Simulation summary

Within Boltzmann equation in PET-MAD, on a structure that the potential relaxed and DFT didn't, Au2KP2Sb (space group #15) (temperature: 300) is found to have a mean LTC at 300 K (phonon Boltzmann equation, machine-learned force field) of 0.96 W m-1 K-1, a largest eigenvalue of the κl tensor at 300 K (MLIP + BTE) of 1.49 W m-1 K-1, a lowest principal lattice thermal conductivity (LTC) at 300 K from a phonon BTE calculation with a machine learning potential (MLP) of 0.49 W m-1 K-1, a κL anisotropy (max/min) at 300 K from the phonon BTE with an ML potential of 3.04, an isotopically pure mean κL at 300 K (MLIP, BTE) of 0.97 W m-1 K-1 and a phonon ⟨Γ/ω⟩ at 300 K (MLIP, BTE) of 4.2 %.
Within Boltzmann equation in PET-MAD, on a structure that the potential relaxed and DFT didn't, AlKNi2O6 (space group #162) (temperature: 300) is found to have a mean LTC at 300 K (phonon Boltzmann equation, machine-learned force field) of 17.21 W m-1 K-1, a largest eigenvalue of the κl tensor at 300 K (MLIP + BTE) of 24.36 W m-1 K-1, a lowest principal lattice thermal conductivity (LTC) at 300 K from a phonon BTE calculation with a machine learning potential (MLP) of 2.92 W m-1 K-1, a κL anisotropy (max/min) at 300 K from the phonon BTE with an ML potential of 8.35, an isotopically pure mean κL at 300 K (MLIP, BTE) of 17.90 W m-1 K-1 and a phonon ⟨Γ/ω⟩ at 300 K (MLIP, BTE) of 1.2 %.